Computed values

We ran rev-vdW-DF2 on the band of the Si-O stretch of OH bonded to Si (mixed with the bend of OH bonded to Si; motion of the slab's own bonds; the lower in wavenumber of 2 such; 3 modes per cell) at the reacting site before the step O-HfCl3* + glycol → O-HfCl2(OCH2CH2OH)* + HCl (earlier: HfCl4 binds at O-H and loses Cl as HCl) on SiO2(101) (α-cristobalite, 4.9 single silanols/nm²) (1.6 nm² supercell) (remark: such values missed their lab check in r2SCAN+rVV10) and found that its harmonic vibrational frequency (intensity-weighted average) is 894 1/cm. We ran r2SCAN+rVV10 on the band of the O-H stretch of OH bonded to Hf (one mode per cell) at the reacting site before the step O-H* + TaCl5 → O-TaCl4* + HCl on hydroxylated (-111) surface of monoclinic HfO2 with 2.3 terminal OH/nm² and 2.3 bridging OH/nm² (1.3 nm² supercell) (remark: such values missed their lab check in r2SCAN+rVV10) and found that its band position (harmonic approximation) is 3809 1/cm, its Morse-corrected vibrational frequency is 3623 1/cm and its ω_harm (D in place of H) is 2772 1/cm.